Computed values

formula	symmetry	method	CBM effective mass [m_0]
C$_{26}$H$_{36}$N$_2$O$_6$P$_2$	P$\bar{1}$	r2SCAN+rVV10	11.00